Calculated properties

compound	space group	functional	result
SrPt3As	P4mm	r2SCAN	states at Fermi level with spin-orbit coupling 0.61 per eV per atom
Rb3Y2PaS6	C2/m	r2SCAN+rVV10	states at Fermi level with spin-orbit coupling 0.54 per eV per atom
Sr4PtIn	C2/c	r2SCAN	states at Fermi level with spin-orbit coupling 0.69 per eV per atom
B33 HfNi	-	r2SCAN	states at Fermi level with spin-orbit coupling 0.58 per eV per atom; cohesive energy with spin-orbit coupling 5.80 eV/atom